formula	space group	theory	result
Rh3ZnB	Pm-3m	DFT (r2SCAN)	cell volume per atom 13 Å^3/atom
Cu2ZnSiTeSe3	P1	hybrid DFT (HSE06)	formation enthalpy -0.5 eV/atom
Ba3MoO6	P21/c	a calculation of effective masses (r2SCAN on HSE06's structure, without spin-orbit coupling)	electron DOS mass 1.10 mₑ; density of states effective mass of holes mdh 9.44 mₑ; avg. mh* 4.62 mₑ; minimum energy separation to the next conduction band for states near the CBM 0.00 eV; electron effective mass in the lightest direction 0.77 mₑ; largest principal value of the conduction-band effective mass tensor 1.50 mₑ
tribarium silicate	I4/mcm	DFT (r2SCAN)	volumetric mass density 5.75 g/cm^3; decomposition energy ΔEd (compound minus competing phases) -5 meV per atom; atomisation energy per atom 5.93 eV/atom